Computed values

At the PBE level, ordered Mg0.5Zn0.5Se in R3m, no. 160 (+1.5% uniaxial strain along [0001]) shows a strain-induced change in total energy of 1.309 meV per atom and a σ (uniaxial, tension positive) of 1.121 GPa.